First-principles data

1. Cr4AgHgSe8 [F-43m], spins tetrahedral: WC largest atomic spin magnetic moment 3.008 μB, E − E(FM start) 93.84 meV per Cr atom
2. Cl2CrF4La [I4/mmm, tetragonal]: DFT-PBEsol largest atomic spin magnetic moment 2.782 μB, magnetocrystalline anisotropy energy E_MCA (positive favors an easy axis) 0.006 meV atom⁻¹, volumetric magnetocrystalline anisotropy Kmc (positive for easy axis, negative for easy plane) 0.039 MJ/m³, orbital contribution to the magnetic moment of the most magnetic element -0.044 μB
3. Ni3Ga4O6F6 [I-43m]: PBE+U largest atomic spin magnetic moment 1.830 μB
4. BrO2U [Cmcm, orthorhombic], +1.6% uniaxial strain along [100]: LDA+U+SOC largest atomic spin magnetic moment 0.217 μB, maximum absolute site-resolved orbital moment m_orb 0.500 μB